Calculated properties

amorphous InGaZnO4 of low density (5.53 g/cm³), Zn atom (neighbours O at 1.93, 1.99, 2.02 and 2.14 Å; nearest metal Zn at 2.71 Å; 3.87 Å from the defect) at an O vacancy holding one H (charge 0; as H on metal; the missing O was bonded to 2 In and 1 Ga; nearest metals Ga at 1.7 Å, In at 2.6 Å, Ga at 2.9 Å, Zn at 3.2 Å and Ga at 3.5 Å) by r²SCAN (remark: not checked against measurements; a learned potential made the glass; it may ionize in a larger cell; the isotropic part lacks core polarization; this form is never the stable one in HSE06) => isotropic ⁶⁷Zn hyperfine coupling 24.2 MHz, principal ⁶⁷Zn hyperfine value (smallest in size) 23.0 MHz, principal ⁶⁷Zn hyperfine value (middle in size) 24.0 MHz, principal ⁶⁷Zn hyperfine value (largest in size) 25.5 MHz
amorphous gallium zinc oxide with an atomic Ga:Zn ratio of 1:5, Zn atom (neighbours O at 1.90, 1.94, 2.04 and 2.16 Å; nearest metal Zn at 3.15 Å; 5.84 Å from the defect) at an O vacancy holding one H (charge 0; as H on metal; the missing O was bonded to 5 Zn; nearest metals Zn at 2.0 Å, Zn at 2.2 Å, Zn at 2.2 Å, Zn at 2.4 Å and Zn at 2.4 Å) by LAK on r2SCAN geometries (remark: not checked against measurements; a learned potential made the glass; it may ionize in a larger cell; the isotropic part lacks core polarization; this form is never the stable one in HSE06) => isotropic ⁶⁷Zn hyperfine coupling 20.5 MHz, principal ⁶⁷Zn hyperfine value (smallest in size) 19.8 MHz, principal ⁶⁷Zn hyperfine value (middle in size) 20.1 MHz, principal ⁶⁷Zn hyperfine value (largest in size) 21.6 MHz
amorphous Ga-Zn oxide (Ga:Zn = 1:2), Zn atom (neighbours O at 1.87, 1.87, 1.99 and 2.38 Å; nearest metal Zn at 2.75 Å; 4.68 Å from the defect) at an O vacancy (charge +1; the missing O was bonded to 1 Ga and 2 Zn; nearest metals Ga at 1.9 Å, Zn at 2.2 Å, Zn at 2.3 Å, Zn at 3.3 Å and Zn at 3.4 Å) by LAK on r2SCAN geometries (remark: not checked against measurements; a learned potential made the glass; the isotropic part lacks core polarization; this form is never the stable one in HSE06) => isotropic ⁶⁷Zn hyperfine coupling 27.9 MHz, principal ⁶⁷Zn hyperfine value (smallest in size) 27.0 MHz, principal ⁶⁷Zn hyperfine value (middle in size) 27.3 MHz, principal ⁶⁷Zn hyperfine value (largest in size) 29.4 MHz
a-InGaZnO (In:Ga:Zn = 1:3:6), Zn atom (neighbours O at 1.93, 1.99, 2.00 and 2.24 Å; H at 1.70 Å; nearest metal Zn at 2.78 Å; 1.7 Å from the defect) at interstitial H (charge 0; as H on metal; nearest metals Zn at 1.7 Å, Zn at 1.7 Å, Zn at 2.6 Å, Zn at 3.3 Å and Ga at 3.4 Å) by LAK on r2SCAN geometries (remark: a learned potential made the glass; the structure isn't a minimum in HSE06; the isotropic part lacks core polarization; this form is never the stable one in HSE06) => isotropic ⁶⁷Zn hyperfine coupling -52.4 MHz, principal ⁶⁷Zn hyperfine value (smallest in size) -40.8 MHz, principal ⁶⁷Zn hyperfine value (middle in size) -47.0 MHz, principal ⁶⁷Zn hyperfine value (largest in size) -69.5 MHz
amorphous gallium zinc oxide with an atomic Ga:Zn ratio of 1:1, Zn atom (neighbours O at 1.98, 1.99 and 2.02 Å; H at 1.93 Å; nearest metal Ga at 2.92 Å; 1.77 Å from the defect) at an O vacancy holding one H (charge 0; as H on metal; the missing O was bonded to 2 Ga and 1 Zn; nearest metals Zn at 1.8 Å, Ga at 1.9 Å, Ga at 2.1 Å, Zn at 3.4 Å and Ga at 3.5 Å) by LAK on r2SCAN geometries (remark: not checked against measurements; a learned potential made the glass; the isotropic part lacks core polarization; this form is never the stable one in HSE06) => isotropic ⁶⁷Zn hyperfine coupling 55.4 MHz, principal ⁶⁷Zn hyperfine value (smallest in size) 50.3 MHz, principal ⁶⁷Zn hyperfine value (middle in size) 51.5 MHz, principal ⁶⁷Zn hyperfine value (largest in size) 64.6 MHz
a-InGaZnO (In:Ga:Zn = 1:1:4), Zn atom (neighbours O at 1.91, 1.95, 1.97 and 2.06 Å; H at 1.76 Å; nearest metal Ga at 3.08 Å; 1.76 Å from the defect) at interstitial H (charge 0; as H on metal; nearest metals Zn at 1.7 Å, Zn at 1.8 Å, Ga at 3.1 Å, Ga at 3.2 Å and Zn at 3.7 Å) by r²SCAN (remark: a learned potential made the glass; the structure isn't a minimum in HSE06; the isotropic part lacks core polarization; this form is never the stable one in HSE06) => isotropic ⁶⁷Zn hyperfine coupling -61.4 MHz, principal ⁶⁷Zn hyperfine value (smallest in size) -50.3 MHz, principal ⁶⁷Zn hyperfine value (middle in size) -52.2 MHz, principal ⁶⁷Zn hyperfine value (largest in size) -81.8 MHz